Simulation summary

Crystal	System	Theory	Remark	Result
amorphous SiO<sub>2</sub> with 4.1 OH/nm²	reaction O-H* + SiH3Me → O-SiH2Me* + H2 (SiH3Me = methylsilane), surface cell area 1.45 nm², p = 10 Pa	transition-state theory on ωB97M-V//r2SCAN+rVV10	not checked against measurements; one patch of a glass that a learned potential made; the slab has a lower form	log10 of the first-order rate constant for desorption of the gaseous product in s⁻¹ at 250 °C 12.2
a-Si<sub>3</sub>N<sub>4</sub> with an areal density of 4.3 per nm² for NH<sub>2</sub> and 4.3 per nm² for NH	reaction N-H* + HfCl4 → N-HfCl3* + HCl at a full inhibitor layer of CF3COOH (bound by CF3COOH + NH2* → C2O2F3* + NH3; 3.4 per nm²), less one molecule per cell,, surface cell area 1.16 nm², p = 10 Pa	transition-state theory on r2SCAN+rVV10	not checked against measurements; its edge-sharing tetrahedra may be unusually reactive; one patch of a glass that a learned potential made; the slab has a lower form; with estimated vibrations	log10 of the first-order rate constant for desorption of the gaseous product in s⁻¹ at 250 °C 12.5; log10 of the reaction probability per surface collision at 250 °C -3.5